Crystal  Symmetry  Method  Result
Mg3Mn2O8  Cmce, #64  r²SCAN+U  mean atoms-in-molecules (AIM) basin volume for Mg 4.6 Å^3; mean atoms-in-molecules (AIM) basin volume for Mn 7.5 Å^3; mean atoms-in-molecules (AIM) basin volume for O 13.9 Å^3
α-Ti2Se  -  DFT (r2SCAN)  mean atoms-in-molecules (AIM) basin volume for Ti 13.3 Å^3; mean atoms-in-molecules (AIM) basin volume for Se 22.2 Å^3